* bare Ge(100), with buckled dimers (p(2×2)), surface Ge atom (bonded to 2 Ge, and to C of the adsorbate; level with the adsorbate-free surface's top heavy atom) beside reacted CH2 (inserted into a surface Ge-Ge bond), coverage 0.78 per nm²: r2SCAN+rVV10 (remark: other products may be lower) bond length Ge-Ge 2.50 Å, bond length Ge-C (to the adsorbate) 2.08 Å